compound, theory, remark, reaction enthalpy at 298 K [kJ/mol]
gas-phase reaction AlH2Cl → AlHCl + H, ωB97M-V//PBE0-D3(BJ), not checked against measurements, 356.1